crystal & space group & theory & result \\
\hline
orthorhombic Al$_3$Ga$_2$PAs$_4$ & Imm2, orthorhombic & DFT-PBEsol & hole effective mass m$_h$* harmonically averaged over directions 0.210 mₑ; arithmetic mean of the Voigt and Reuss shear moduli 42.27 GPa; aggregate Young's modulus Y (VRH) 106.5 GPa; VRH Poisson's ratio 0.260; empirical Vickers hardness estimate 6.383 GPa \\
trigonal Al$_4$PAs$_3$ & P3m1, trigonal & r2SCAN+rVV10 & hole effective mass m$_h$* harmonically averaged over directions 0.354 mₑ \\